Sr2Cu4AsSb3 (P-4m2), neutral Sr vacancy, 30-atom cell
functional: HSE06
near-Fermi-level density of states (DOS, window half-width ≈ 0.4 eV): 0.291 states/eV per atom

Cu2SiTe4 (P-42m), Al dopant on a Cu site, 1 in 8
functional: HSE12
near-Fermi-level density of states (DOS, window half-width ≈ 0.4 eV): 0.475 states/eV per atom

FeCuIr4Al8 (Pmmm)
functional: OFR2
near-Fermi-level density of states (DOS, window half-width ≈ 0.4 eV): 0.385 states/eV per atom

rocksalt ScN (Fm-3m), Pb dopant on a Sc site, 1 in 16
functional: LDA
near-Fermi-level density of states (DOS, window half-width ≈ 0.4 eV): 0.131 states/eV per atom

Y3Ir2In4 (P-6)
functional: GAM
near-Fermi-level density of states (DOS, window half-width ≈ 0.4 eV): 0.598 states/eV per atom

alpha-NiS (P63/mmc), P substituting for S, under -1.5% of biaxial strain in the (0001) plane, 16.7% P
functional: r2SCAN
near-Fermi-level density of states (DOS, window half-width ≈ 0.4 eV): 0.606 states/eV per atom

SrGa2Al6 (P4/mmm)
functional: HISS+SOC
near-Fermi-level density of states (DOS, window half-width ≈ 0.4 eV): 0.334 states/eV per atom

RuCoCu2Al6 (P3m1), neutral Al vacancy (site 4 of 6), 40-atom cell
functional: r2SCAN+SOC
near-Fermi-level density of states (DOS, window half-width ≈ 0.4 eV): 0.383 states/eV per atom

Ti3NbRu4 (P4/mmm)
functional: HSE06
near-Fermi-level density of states (DOS, window half-width ≈ 0.4 eV): 0.336 states/eV per atom

Nb3Ru (Fm-3m), neutral H interstitial, 32-atom cell
functional: MS0
near-Fermi-level density of states (DOS, window half-width ≈ 0.4 eV): 0.559 states/eV per atom

TaNbW2 (P4/mmm)
functional: LDA
near-Fermi-level density of states (DOS, window half-width ≈ 0.4 eV): 0.724 states/eV per atom

Sc5Si2Sb (Fmmm), Nb dopant on a Sc site (9-fold site), 1 in 20
functional: HSE06
near-Fermi-level density of states (DOS, window half-width ≈ 0.4 eV): 0.760 states/eV per atom

TiW2Al5 (P4/mmm)
functional: r2SCAN+SOC
near-Fermi-level density of states (DOS, window half-width ≈ 0.4 eV): 0.564 states/eV per atom

Zr3Pt4 (R-3), Co substituting for Pt (site 1 of 3), 1 in 16
functional: PBEsol
near-Fermi-level density of states (DOS, window half-width ≈ 0.4 eV): 0.665 states/eV per atom

AuCu7 (Fm-3m)
functional: r2SCAN+SOC
near-Fermi-level density of states (DOS, window half-width ≈ 0.4 eV): 0.304 states/eV per atom

Zr6FeAs2 (P-62m), Pb dopant on an As site, 1 in 6
functional: HSE06
near-Fermi-level density of states (DOS, window half-width ≈ 0.4 eV): 0.681 states/eV per atom

AuAl (Cmcm), Cd dopant on an Al site, 1 in 12
functional: r2SCAN
near-Fermi-level density of states (DOS, window half-width ≈ 0.4 eV): 0.250 states/eV per atom

Ti3GaC (Cmmm), neutral Ti interstitial, 30-atom cell
functional: r2SCAN
remark: doubtful: the average over energy may be far from the value at the Fermi level itself, and can even change the other way
near-Fermi-level density of states (DOS, window half-width ≈ 0.4 eV): 0.637 states/eV per atom

Ta5Sb4 (I4/m), neutral Ta-on-Sb antisite defect, 27-atom cell
functional: HSEsol
near-Fermi-level density of states (DOS, window half-width ≈ 0.4 eV): 0.397 states/eV per atom

CaRhIn4 (Pmma), Pb dopant on an In site (next to 2 Ca, 8 In and 2 Rh), 1 in 16
functional: r2SCAN
near-Fermi-level density of states (DOS, window half-width ≈ 0.4 eV): 0.239 states/eV per atom

CuAl2-type AgIn2, Ru dopant on an In site, 25% Ru
functional: PBEsol
near-Fermi-level density of states (DOS, window half-width ≈ 0.4 eV): 0.535 states/eV per atom

Ti5Ru6Sb (Immm)
functional: PBEsol
near-Fermi-level density of states (DOS, window half-width ≈ 0.4 eV): 0.555 states/eV per atom
Voigt–Reuss–Hill shear modulus: 119.4 GPa
Young's modulus (Voigt–Reuss–Hill average): 306.1 GPa
ν_H: 0.282
isotropic aggregate V_P: 6.513 km s⁻¹
polycrystalline transverse sound velocity: 3.588 km s⁻¹

Ba3CaIr2O9 (P-3m1), neutral O vacancy (next to 1 Ir), 30-atom cell
functional: PBEsol
near-Fermi-level density of states (DOS, window half-width ≈ 0.4 eV): 0.512 states/eV per atom
spin polarization near the Fermi level: 3.23 %
total magnetic moment per cell: 4.88 Bohr magnetons
highest spin magnetic moment among all atomic sites: 0.739 Bohr magnetons

1T-SiTe2
functional: rVV10
remark: doubtful
near-Fermi-level density of states (DOS, window half-width ≈ 0.4 eV): 0.514 states/eV per atom